According to PET-MAD-S 1.6 (machine-learned potential), Mg₂Cd₂Zn₃HgTe₈ (Cm) has a modulus of rigidity (Hill average) of 16.31 GPa, a modulus of elasticity (Hill average) of 43.14 GPa, a highest Gamma-point phonon wavenumber of the calculated cell of 267.0 cm^-1, an enthalpy of mixing ΔH_mix from the Pmm2 end members MgCdHg₂Te₄ and MgCdZn₂Te₄ of 1.380 meV atom⁻¹, a polycrystalline Poisson's ratio ν (Hill average) of 0.323 and a polycrystalline longitudinal elastic wave velocity v_l of 3.380 km s⁻¹.
According to DFT (PBE), TlInP₂S₇ (C2) has a modulus of rigidity (Hill average) of 6.73 GPa and a modulus of elasticity (Hill average) of 17.21 GPa.
According to PET-MAD-S 1.6 (machine-learned potential), In₄AsN₂Sb (Pmm2) has a modulus of rigidity (Hill average) of 28.03 GPa, a modulus of elasticity (Hill average) of 75.16 GPa and a highest Gamma-point phonon wavenumber of the calculated cell of 457.6 cm^-1.
According to PET-OMat-S (machine-learned potential), RuNiSi (P-62m) has a modulus of rigidity (Hill average) of 64.28 GPa, a modulus of elasticity (Hill average) of 175.0 GPa, a second-order elastic constant C11 of 316.7 GPa, a second-order elastic constant C12 of 225.3 GPa, a second-order elastic constant C13 of 170.8 GPa and a second-order elastic constant C33 of 213.3 GPa.